intermetallic Nb2AuAl [P4/mmm] by r2SCAN -> optical reflectivity R at 450 nm 50 %, optical reflectivity R at 550 nm 53 %, optical reflectivity R at 633 nm 57 %, optical reflectivity R at 650 nm 58 %
barium titanium tantalum oxide (Ba2TiTaO6) [Immm] by r2SCAN+U -> main component V_zz of the EFG tensor at Ba -1.50 ×10²¹ V/m², electric field gradient asymmetry η at the barium nucleus 0.29, Ba quadrupolar coupling constant C_Q (absolute value) 8.58 MHz, highest-frequency Ba NQR line 4.35 MHz, main component V_zz of the EFG tensor at Ti 7.42 ×10²¹ V/m², electric field gradient asymmetry η at the titanium nucleus 0.34
intermetallic DyPtBi [F-43m] by r2SCAN -> lightness (L*) 76, CIELAB a* 0.00, CIELAB b* (+ yellow, − blue) -3, CIELAB chroma C* 3
BaRuCl6 [C2/c] by r2SCAN+rVV10 -> electron effective mass along [010] 23 m0, effective mass of electrons normal to the (100) plane 26 m0, electron effective mass along c 26 m0
thallium copper iron fluoride (TlCuFeF6) [C2] by r2SCAN+U -> heat of formation -2.2 eV atom⁻¹
intermetallic Zr12PdZn3 [P4/mmm] by r2SCAN -> spectral width of the hyperbolic regime 0.00 eV, average interband contribution to Im(ε) in the 800–2500 nm range 54
potassium nickel palladium oxide (K4NiPd3O8) [C2/m] by r2SCAN+U -> electron effective mass at 6° from the a axis 0.76 m0, electron effective mass in a direction tilted 6 degrees from the perpendicular to the ab plane 1.9 m0, electron effective mass along [010] 2.1 m0
intermetallic Ga17Al12 [I-43m] by r2SCAN -> Ga 4s contribution to N(E_F) in states per eV per Ga atom 0.12, Ga 4p contribution to N(E_F) in states per eV per Ga atom 0.26, Al 3p contribution to N(E_F) in states per eV per Al atom 0.21
Ag3Au4Zn4 [P-1] by r2SCAN -> per-atom electron population of the occupied Ag(4d) states 9.9, barycentre of the filled part of the Ag 4d band referenced to the Fermi energy -4.92 eV, per-atom electron population of the occupied Au(5d) states 9.8, barycentre of the filled part of the Au 5d band referenced to the Fermi energy -4.96 eV, per-atom electron population of the occupied Zn(3d) states 10, barycentre of the filled part of the Zn 3d band referenced to the Fermi energy -7.83 eV
rubidium thallium indium chloride (RbTl2In3Cl6) [C2/m] by r2SCAN+rVV10 -> CBM effective mass 0.46 m0
TbFeO3 [Pnma] by r2SCAN -> AFM transition temperature T_N with 4f local moments omitted 616 K, mean-field transition temperature T_MF without 4f moments 837 K, Curie-Weiss temperature Θ_CW (4f moments not included) -780 K, magnon bandwidth 96 meV, highest magnon speed 33 km s⁻¹
Cs2KCeF6 [Fm-3m] by r2SCAN+U -> calculated energy band gap 2.3 eV
TlAtO3 [R3m] by r2SCAN shifted to the HSE06 gap -> calculated absorption onset energy minus bandgap 0.02 eV, lowest photon energy with direct absorption coefficient α_dir ≥ 10 μm⁻¹ 3.12 eV, direct absorption coefficient at 589 nm 0.00 per μm, limiting efficiency of a 0.5-micrometre-thick solar cell based on the direct absorption spectrum 12.6 %
NiCu6Zn12 [R-3] by r2SCAN -> Ni 3d contribution to N(E_F) in states per eV per Ni atom 0.59, Cu 3d contribution to N(E_F) in states per eV per Cu atom 0.076, Zn 3d contribution to N(E_F) in states per eV per Zn atom 0.005
ZrCuKTe2Se [Cmcm] by HSE06 -> calculated minimum vertical gap between the valence and conduction bands 0.34 eV, calculated E_g (with SOC) 0.21 eV, calculated direct band gap with SOC 0.21 eV
C8H4Cl2CuN2S4 [C2/m] by r2SCAN+rVV10 -> average atomic basin volume of copper from Bader analysis 11.6 Å³, average atomic basin volume of carbon from Bader analysis 9.7 Å³, average atomic basin volume of nitrogen from Bader analysis 11.7 Å³, average atomic basin volume of hydrogen from Bader analysis 4.8 Å³, average atomic basin volume of sulfur from Bader analysis 24.6 Å³, average atomic basin volume of chlorine from Bader analysis 29.9 Å³
intermetallic Er6MnBi2 [P-62m] by r2SCAN+rVV10 (remark: 4f levels left out) -> calculated energy band gap 0.0 eV
calcium scandium tungsten oxide (Ca2ScWO6) [P21/c] by r2SCAN+U -> second-order elastic constant C11 265 GPa, second-order elastic constant C12 135 GPa, second-order elastic constant C13 95.7 GPa, second-order elastic constant C22 269 GPa, second-order elastic constant C23 97.8 GPa, second-order elastic constant C33 284 GPa
calcium aluminum nitride (Ca3AlN3) [Cmcm] by r2SCAN -> average atomic basin volume of calcium from Bader analysis 13.2 Å³, average atomic basin volume of aluminum from Bader analysis 7.0 Å³, average atomic basin volume of nitrogen from Bader analysis 21.1 Å³
zirconium bismuth phosphide (Zr5Bi3P) [P63/mcm] by r2SCAN -> avg. Bader charge (Zr) 1.20 e, avg. Bader charge (Bi) -1.42 e, avg. Bader charge (P) -1.73 e
NaCs2SbCl6 double perovskite by r2SCAN+rVV10 -> highest-frequency Cl NQR line 9.86 MHz
bismuth copper niobium oxide (Bi2CuNbO6) [P21/c] by r2SCAN -> formation energy relative to the convex hull 98 meV atom⁻¹, cohesive energy 4.88 eV atom⁻¹, density 7.99 g/cc, formation energy per atom including spin-orbit coupling -1.598 eV atom⁻¹
ZnFeTiP3O12 [R3c] by r2SCAN+U -> per-atom electron population of the occupied Zn(3d) states 10, occupied Zn 3d band center relative to the valence band maximum -4.43 eV, per-atom electron population of the occupied Fe(3d) states 5.6, occupied Fe 3d band center relative to the valence band maximum -5.49 eV, per-atom electron population of the occupied Ti(3d) states 1.9, occupied Ti 3d band center relative to the valence band maximum -4.08 eV
Sn2Bi2Te2S3 [P-3m1] by r2SCAN+rVV10 shifted to the HSE06 gap -> refractive index perpendicular to the c axis at 589 nm 6.06, refractive index along the c axis at 589 nm 5.61
intermetallic WRhPt [I4mm] by r2SCAN -> Im ε_inter at ħω = 0.5 eV 58, Im ε_inter at ħω = 0.75 eV 66, Im ε_inter at ħω = 1 eV 75, Im ε_inter at ħω = 1.25 eV 54, Im ε_inter at ħω = 1.5 eV 52, Im ε_inter at ħω = 2 eV 29
NaZnRhF6 [P-31c] by r2SCAN with spin–orbit coupling -> VB spin splitting 0.00 meV, k-linear spin-splitting coefficient of the valence band 0.00 eV Å, conduction-band spin splitting 0.00 meV, spin-splitting parameter α of the conduction band 0.00 eV Å
C6H9ClN2O6S [P21] by r2SCAN+rVV10 shifted to the HSE06 gap -> refractive index n at 26° from [100] (λ = 589 nm) 1.69, RI at 589 nm (along b) 1.72, index of refraction at 589 nm for light polarized 22° from the c-axis 1.84
Tl2CdVF6 [Fm-3m] by r2SCAN+U -> unsigned on-site spin magnetic moment (V, w/ SOC) 2.27 Bohr magnetons, net spin magnetisation including spin-orbit coupling 3.00 μB per formula unit
Co2PrB2C [I4/mmm] by r2SCAN -> first-neighbor distance r(B–C) 1.51 Å, first-neighbor distance r(Co–B) 2.12 Å, first-neighbor distance r(Pr–C) 2.59 Å
C15H12N2O4 [P-1] by r2SCAN+rVV10 -> formation energy relative to the convex hull 345 meV atom⁻¹, cohesive energy 5.10 eV atom⁻¹, density 1.50 g/cc
TiVI6 [P-31m] by r2SCAN+U+rVV10 -> avg. Bader charge (Ti) 1.74 e, avg. Bader charge (V) 1.24 e, avg. Bader charge (I) -0.50 e
rubidium silver iron chloride (Rb2AgFeCl6) [Fm-3m] by r2SCAN+U+rVV10 -> heat of formation -1.5 eV atom⁻¹